DFT results

1. cubic Rb2NaZnF6 [Fm-3m]: GGA-PBEsol (remark: without LO-TO splitting) highest optical phonon frequency at Γ 442 cm⁻¹